First-principles data

We ran GW (G0W0@PBEsol) on Sc₂CsRbTe₄ (P-6m2) and found that its calculated min. direct gap is 2.557 eV. When InAl₄As₄Bi (R3m) is calculated with HSEsol, the calculated min. direct gap is 0.491 eV. We ran evGW@r²SCAN on CsAg2YCl6 (R-3) and found that its calculated min. direct gap is 6.531 eV. When BSe (P-3m1) is calculated with PBEsol0, the calculated min. direct gap is 4.593 eV. We ran HISS on AlAgIrNb (F-43m) (remark: doubtful) and found that its calculated min. direct gap is 1.468 eV. When tetragonal TiBaO₃ (under biaxial strain of -0.8% in the (110) plane) is calculated with SOGGA, the calculated min. direct gap is 2.018 eV. In experiments on unstrained TiBaO3 (P4mm), the smallest direct gap is 3.05 eV (298 K, optical absorption). When Cd₂C₃ (C2/m) is calculated with DFT (r2SCAN), the calculated min. direct gap is 0.583 eV. When ZrTl₂F₆ (P-3m1) (under biaxial strain of +3% in the (0001) plane) is calculated with DFT (r2SCAN), the calculated min. direct gap is 5.645 eV. We ran GW (G0W0@r²SCAN) on MgCd₃S₃Te (R3m) and found that its calculated min. direct gap is 2.256 eV. We ran hybrid DFT (HSE06) on Sn₂HgMgP₄ (I-4) and found that its calculated min. direct gap is 1.316 eV. We ran AM05 on Zn₄CdMgTe₆ (Pmm2) and found that its calculated min. direct gap is 1.147 eV. When AlInCu₂S₄ (I-42m) (under uniaxial strain of -4.5% in the [001] direction) is calculated with HISS, the calculated min. direct gap is 2.362 eV, the energy difference ΔE with respect to the unstrained lattice is 7.055 meV per atom and the uniaxial stress σ (positive in tension) is -2.437 GPa. When rhombohedral Al₄C₃ (R-3m) (+5.4% shear deformation between [0001] and [11-20]) is calculated with PBEsol0, the calculated min. direct gap is 3.526 eV, the energy difference ΔE with respect to the unstrained lattice is 12.02 meV per atom and the shear stress is 6.302 GPa. We ran r²SCAN+SOC on Ge₅SSe₃Te (R3m) (under biaxial strain of +1% in the (0001) plane) and found that its calculated min. direct gap is 0.718 eV. When RhNaS₂ (P-3m1) is calculated with TASK, the calculated min. direct gap is 1.628 eV. We ran vdW-DF on Cs2KCo3Se6 (C2/m) and found that its calculated min. direct gap is 0.701 eV. We ran r²SCAN+D4 on hexagonal GaInO₃ (P6₃/mmc) (under uniaxial strain of -2.25% in the [11-20] direction) and found that its calculated min. direct gap is 2.575 eV. Experimentally, unstrained GaInO3 (β-Ga2O3 type, C2/m) has a band gap of 3.3 eV (approximate). When Ta₂AlLaO₈ (Imm2) is calculated with MS1, the calculated min. direct gap is 3.477 eV. When Bi₂BaO₄ (C2/m) (under biaxial strain of +2.4% in the (100) plane) is calculated with DFT-LDA, the calculated min. direct gap is 2.557 eV. We ran PBEsol0+SOC on Sn₂Pb₃MgTe₆ (C2/m) and found that its calculated min. direct gap is 0.892 eV. We ran DFT (PBEsol) on AlIn₄PAs₄ (R3m) (under uniaxial strain of -3% in the [11-20] direction) (remark: doubtful: the gap is so narrow that the bands may be crossed or inverted) and found that its calculated min. direct gap is 0.073 eV. We ran hybrid DFT (HSE06) on Sc4SnO8 (C2/m) (on the lattice of Sc4GeO8) and found that its calculated min. direct gap is 5.946 eV. We ran hybrid DFT (HSE06) on GaAl3PAs3 (Cm) (-1% biaxial strain in the (010) plane) and found that its calculated min. direct gap is 2.431 eV. When ZnCd₃Se₄ (R3m) (fixed Cd₃ZnS₄ cell) is calculated with LMBJ, the calculated min. direct gap is 2.220 eV.